Computed values

formula; case; functional; remark; energy of mixing from WMoSe3Te and WMoSe3S as such sheets [meV/atom]
Mo2W2Se6TeS; sheet; optB86b-vdW; doubtful: it includes the strain energy of another functional's geometry; -2.982